DFT results

| compound | space group | system | theory | E$_{vac}$ − E$_{VBM}$ [eV] |
|---|---|---|---|---|
| NaLuO$_{2}$ | R$\bar{3}$m, #166 | (10$\bar{1}$0) face, slab thickness = 3.8 Å | r²SCAN+rVV10 | 3.40 |
| potassium cuprate(III) | - | film, in (100) orientation,, about 9 Å thick, with cesium in place of the outermost potassium | r2SCAN meta-GGA | 3.36 |